DFT results

We ran RPBE on r²SCAN+rVV10 geometries on a shorted capacitor of polar (Pca21) Hf0.5Zr0.5O2 (001) between W(110) electrodes (8 cation planes thick, ordered alloy, bcc W strained to fit the film, abrupt single-domain model, polarization counted from cubic fluorite, polarized from bottom to top, with one added O atom in the top electrode, one per 79 Å², neutral cell) (remark: not checked against measurements) and found that its added-O formation energy with O2 at 0 K as reference, no corrections is -0.57 eV.